First-principles data

1. bare Rh(111) following fluorine adsorption, 12.1 × 10¹⁴ cm⁻² F added, removal of one surface atom as RhF3(g), 0.75 nm² surface cell: RPBE//r2SCAN+rVV10 (remark: not checked against measurements; a rebuilt layer, which a real surface needn't reach; an upper bound; r2SCAN+rVV10's magnetism here may be an artefact) removal energy (at the easiest site found, with any ligands taken from the surface) 1.14 eV
2. H-terminated Ge(111) (one H per top Ge atom) with 2.4 H per nm² replaced by F, removal of one surface atom as GeF(g), 1.25 nm² surface cell: HSE06//r2SCAN+rVV10 (remark: not checked against measurements; an upper bound) removal energy (at the easiest site found, with any ligands taken from the surface) 4.75 eV